First-principles data

formula, space group, system, method, remark, result
Cr2Sb2O11, R-3m, -, "Meep, on r²SCAN+U with the gap of HSE06", -, wire grid polarizer contrast ratio at 193 nm 27.5 dB; wire grid polarizer transmission (193 nm) 30 %
cubic V2Si2O7, "Fd-3m, No. 227", -, "Meep, on r²SCAN+rVV10 with the gap of HSE06", -, wire grid polarizer contrast ratio at 193 nm 16.7 dB; wire grid polarizer transmission (193 nm) 40 %
Bi4Te2S, R-3m, -, "Meep, on r²SCAN+D4", -, wire grid polarizer contrast ratio at 193 nm 2.5 dB; wire grid polarizer transmission (193 nm) 15 %
tetragonal Mn6Fe7, "I4/mmm, No. 139", -, "Meep, on r²SCAN", -, wire grid polarizer contrast ratio at 193 nm 10.6 dB; wire grid polarizer transmission (193 nm) 24 %
CaCuN, P42/mmc, "gap: HSE06, wavelength: 193, period: 100, width: 30, height: 150", an index that was given by hand, with an index that was given by hand, wire grid polarizer contrast ratio at 193 nm 18.6 dB; wire grid polarizer transmission (193 nm) 27 %; real part of the film's complex refractive index at 193 nm 1.57; film k at 193 nm 1.44
triclinic CuV2O6, "P-1, No. 2", -, "Meep, on r²SCAN+U with the gap of HSE06", -, wire grid polarizer contrast ratio at 193 nm 38.5 dB; wire grid polarizer transmission (193 nm) 25 %
cubic Al5S8, "F-43m, No. 216", -, "Meep, on r²SCAN+rVV10", -, wire grid polarizer contrast ratio at 193 nm 31.8 dB; wire grid polarizer transmission (193 nm) 18 %
orthorhombic Y2ThNi, "Pnma, No. 62", -, "Meep, on r²SCAN", -, wire grid polarizer contrast ratio at 193 nm 9.1 dB; wire grid polarizer transmission (193 nm) 24 %
monoclinic Sr3MgSi2O8, "C2/c, No. 15", -, "Meep, on r²SCAN with the gap of HSE06", -, wire grid polarizer contrast ratio at 193 nm -0.1 dB; wire grid polarizer transmission (193 nm) 96 %
Sr3Sn2O7, Cmcm, -, "Meep, on r²SCAN with the gap of HSE06", -, wire grid polarizer contrast ratio at 193 nm 7.2 dB; wire grid polarizer transmission (193 nm) 64 %
trigonal Ti2In2N, "P-3m1, No. 164", -, "Meep, on r²SCAN", -, wire grid polarizer contrast ratio at 193 nm 9.1 dB; wire grid polarizer transmission (193 nm) 27 %
orthorhombic NiSO4, "Cmcm, No. 63", -, "Meep, on r²SCAN+U with the gap of HSE06", -, wire grid polarizer contrast ratio at 193 nm 7.6 dB; wire grid polarizer transmission (193 nm) 58 %
cubic La3GdO, "Pm-3m, No. 221", -, "Meep, on r²SCAN+rVV10", -, wire grid polarizer contrast ratio at 193 nm 6.8 dB; wire grid polarizer transmission (193 nm) 20 %
rhombohedral Ti6VO12, "R-3, No. 148", -, "Meep, on r²SCAN", -, wire grid polarizer contrast ratio at 193 nm 35.3 dB; wire grid polarizer transmission (193 nm) 23 %
monoclinic KAg3Te2, "C2/m, No. 12", -, "Meep, on r²SCAN+rVV10 with the gap of HSE06", -, wire grid polarizer contrast ratio at 193 nm 17.5 dB; wire grid polarizer transmission (193 nm) 27 %
rhombohedral Sm6OsO12, "R-3, No. 148", -, "Meep, on r²SCAN with the gap of HSE06", -, wire grid polarizer contrast ratio at 193 nm 5.7 dB; wire grid polarizer transmission (193 nm) 69 %
orthorhombic Cu3NiO6, "Cmmm, No. 65", -, "Meep, on r²SCAN", -, wire grid polarizer contrast ratio at 193 nm 7.1 dB; wire grid polarizer transmission (193 nm) 26 %
Y3IrO7, Cmcm, -, "Meep, on r²SCAN with the gap of HSE06", -, wire grid polarizer contrast ratio at 193 nm 13.6 dB; wire grid polarizer transmission (193 nm) 44 %
rhombohedral CaAu6Si2, "R-3m, No. 166", -, "Meep, on r²SCAN", -, wire grid polarizer contrast ratio at 193 nm 15.4 dB; wire grid polarizer transmission (193 nm) 26 %
monoclinic Sc2NiAs, "P21/m, No. 11", "gap: HSE06, wavelength: 193, period: 100, width: 30, height: 150", "Meep, on r²SCAN+rVV10", -, wire grid polarizer contrast ratio at 193 nm 19.3 dB; wire grid polarizer transmission (193 nm) 28 %
inverse spinel NiFe2O4, "Imma, No. 74", -, "Meep, on r²SCAN+U with the gap of HSE06", -, wire grid polarizer contrast ratio at 193 nm 28.6 dB; wire grid polarizer transmission (193 nm) 28 %
triclinic GeSiTe3, "P-1, No. 2", -, "Meep, on r²SCAN with the gap of HSE06", -, wire grid polarizer contrast ratio at 193 nm 23.4 dB; wire grid polarizer transmission (193 nm) 29 %
Sc2BiSe, R-3m, -, "Meep, on r²SCAN+rVV10", -, wire grid polarizer contrast ratio at 193 nm 19.8 dB; wire grid polarizer transmission (193 nm) 27 %
Ac6IrO12, R-3, -, "Meep, on r²SCAN with the gap of HSE06", -, wire grid polarizer contrast ratio at 193 nm 21.4 dB; wire grid polarizer transmission (193 nm) 34 %